Calculated properties

When CuTaSn (P63/mmc) is calculated with PET-OMat-S (machine-learned potential), the wavenumber of the lowest-lying optical phonon at the Brillouin zone centre (negative if imaginary) is 54.63 cm^-1.
We ran DFT (r2SCAN) on Ba4H4ICl3 (I4mm, #107) and found that its wavenumber of the lowest-lying optical phonon at the Brillouin zone centre (negative if imaginary) is 63.27 cm^-1, its average electronic part of the relative permittivity is 3.559, its long-wavelength index of refraction (isotropic average) is 1.886 and its birefringence (n_e − n_o) is -0.018.
We ran r2SCAN+D3(BJ)-ATM on RbLiZrF6 (P312, #149) and found that its wavenumber of the lowest-lying optical phonon at the Brillouin zone centre (negative if imaginary) is 66.13 cm^-1, its average electronic part of the relative permittivity is 1.961, its long-wavelength index of refraction (isotropic average) is 1.401 and its birefringence (n_e − n_o) is -0.019.
We ran DFT (r2SCAN) on In3Al2PSb4 (R3m, #160) and found that its wavenumber of the lowest-lying optical phonon at the Brillouin zone centre (negative if imaginary) is 28.82 cm^-1.
When HfZrSnS6 (R3) is calculated with rVV10, the wavenumber of the lowest-lying optical phonon at the Brillouin zone centre (negative if imaginary) is 38.02 cm^-1.
When MgP2O6 (C2/m, #12) is calculated with HISS+SOC, the wavenumber of the lowest-lying optical phonon at the Brillouin zone centre (negative if imaginary) is -306.2 cm^-1.
We ran DFT-PBEsol on MoIr2CuAl4 (P4mm) and found that its wavenumber of the lowest-lying optical phonon at the Brillouin zone centre (negative if imaginary) is 82.26 cm^-1.
We ran DFT-PBEsol on NiAuAl2 (R3m, #160) and found that its wavenumber of the lowest-lying optical phonon at the Brillouin zone centre (negative if imaginary) is 74.58 cm^-1.
We ran PET-MAD-S 1.6 (machine-learned potential) on W3Ge5As (C2, #5) and found that its wavenumber of the lowest-lying optical phonon at the Brillouin zone centre (negative if imaginary) is 97.24 cm^-1.
When CsAcTe2 (P63/mmc, #194) is calculated with DFT (r2SCAN), the wavenumber of the lowest-lying optical phonon at the Brillouin zone centre (negative if imaginary) is 22.55 cm^-1, the average electronic part of the relative permittivity is 5.013, the long-wavelength index of refraction (isotropic average) is 2.239 and the birefringence (n_e − n_o) is -0.202.
We ran MACE-MPA-0 (machine-learned potential) on CoCu2Ag2 (P3m1, #156) (at 16 GPa) and found that its wavenumber of the lowest-lying optical phonon at the Brillouin zone centre (negative if imaginary) is 81.19 cm^-1.
We ran MACE-MPA-0 (machine-learned potential) on W2Nb2CN3 (Amm2) and found that its wavenumber of the lowest-lying optical phonon at the Brillouin zone centre (negative if imaginary) is 94.12 cm^-1.